Computed values

hexagonal V2Fe3Si (space group No. 194) was studied in r²SCAN+rVV10 (remark: doubtful: it includes the strain energy of another functional's geometry), where its formation energy from the elements equals -0.24 eV atom⁻¹. Substitutional Au on the Ni site (Au_{Ni}) in hexagonal Ru3Ni (space group No. 187) (substitution level 1/9) was studied in r²SCAN+rVV10, where its electronic density of states near the Fermi level (within about 0.4 eV) equals 0.960 states/eV per atom. Substitutional W on the vanadium site (W_{V}) in trigonal NbVP (space group No. 157) (substitution level 1/9) was studied in AM05, where its electronic density of states near the Fermi level (within about 0.4 eV) equals 0.567 states/eV per atom. Within DFT (LDA), a tetragonal Al2BAs3(100) slab (space group No. 119) (3.8 Å thick layer) is found to have an ionization potential (IP) of 5.20 eV.